First-principles data

Crystal & Space group & System & Theory & Remark & Result \\
\hline
InGa$_{3}$As$_{3}$N & Pm & - & r²SCAN+D3(BJ)-ATM & - & average volume per atom 20 Å^3/atom \\
Ni6In5Sn & R32 & +2.25% shear strain between [0001] and [1-100] & HSE03 & - & DOS within ~0.4 eV of E$_{F}$ 0.374 states/eV per atom; strain energy 1.293 meV atom⁻¹; shear stress 1.095 GPa \\
Cu$_{2}$CrInO$_{4}$ & C2/m & - & HSE06 hybrid DFT & not the ground state & calculated energy gap 2.2 eV \\
NiIn$_{2}$ & P4/mmm & - & MS1 & - & DOS within ~0.2 eV of E$_{F}$ 0.503 states/eV per atom; Fermi-surface average of v$_{F}$ 7.443 10⁵ m/s \\
HfIrRhIn & I$\bar{4}$m2 & - & HSE06 hybrid DFT & - & ΔE$_{f}$ -0.9 eV atom⁻¹ \\
HgSb2 & P-3m1 & - & MACE-MPA-0 (machine-learned potential) & - & average volume per atom 31 Å^3/atom \\
RuSn$_{2}$ & I4/mcm & +0.8% equibiaxial strain in (100) & optB88-vdW & - & DOS within ~0.2 eV of E$_{F}$ 0.647 states/eV per atom \\
MgGa$_{2}$Ge & P4/mmm & - & r2SCAN meta-GGA & doubtful: it relaxed to a cell whose proportions differ from the given one's by over 8%; without LO-TO splitting & highest Γ-point phonon frequency 239 cm-1 \\
Hg$_{2}$AgAlS$_{4}$ & I$\bar{4}$2m & - & r2SCAN meta-GGA & - & Hill shear modulus 16.93 GPa; E$_{VRH}$ 46.65 GPa; C11 79.62 GPa; C12 57.22 GPa; C13 56.63 GPa \\
M'-LuTaO$_{4}$ & - & - & DD-RSH-CAM & - & calculated minimum direct band gap 7.299 eV \\
Ti$_{2}$PdNi$_{3}$Al$_{2}$ & P$\bar{4}$m2 & - & HSE06 hybrid DFT & - & DOS within ~0.2 eV of E$_{F}$ 0.586 states/eV per atom \\
SrMgZn$_{2}$ & R$\bar{3}$m & - & r2SCAN meta-GGA & - & average volume per atom 25 Å^3/atom \\
CaPdAgZn & R3m & - & r2SCAN meta-GGA & - & ΔE$_{f}$ -0.4 eV atom⁻¹ \\
ZrInZn2 & I-4m2 & - & GGA-PBEsol & - & bulk modulus 94 GPa \\
BaZrF6 & Fm-3m & - & GW (G0W0@r²SCAN) & - & calculated minimum direct band gap 10.68 eV \\
L12 TiPt$_{3}$ & Pm$\bar{3}$m & under an applied pressure of 8 GPa & GGA-PBEsol & - & softest optical mode frequency at q = 0 (negative if unstable) 113.8 cm-1 \\